Computed values

compound  symmetry  case  theory  result
WAg(100) surface  No. 67  7.9-Å-thick slab  r²SCAN+SOC  density of electronic states g(E) within roughly 0.2 eV on either side of the Fermi level 0.430 states/eV per atom
RaCd$_2$P$_2$  No. 139  -  HSE  calculated largest gap near E$_F$ 0.951 eV; calculated energy separation between the highest filled and lowest empty states 0.951 eV